Computed values

Compound & Space group & Case & Method & Remark & Hole mass (harmonic mean over directions) [m_e] \\
\hline
Mg2Cd6S3Se5 & Cm & - & PBE & - & 0.344 \\
Bi$_{3}$SbTe$_{6}$ & - & sheet, +3.2% biaxial strain in its plane & PBEsol & doubtful & 0.584 \\
Cs2Sn2Cl3Br3 & Pmm2 & - & r2SCAN & - & 0.130 \\
Cs2GeSe3 & C2/m & - & PBEsol & - & 1.423 \\
trigonal Ge$_{2}$Sc$_{2}$S$_{5}$ & P$\bar{3}$m1, No. 164 & - & rev-vdW-DF2 & - & 0.552 \\
orthorhombic LiC & Immm, No. 71 & -1% biaxial strain in the (001) plane & GLLB-SC & - & 2.025 \\
tetragonal ordered Ba$_{0.5}$Ca$_{0.5}$F$_{2}$ & P4/mmm, No. 123 & +3% biaxial strain in the (001) plane, other dimensions held & r2SCAN & doubtful & 2.696 \\
Cu4In3AlO8 & P2/m & -1% uniaxial strain along [001] & PBEsol & doubtful & 3.208 \\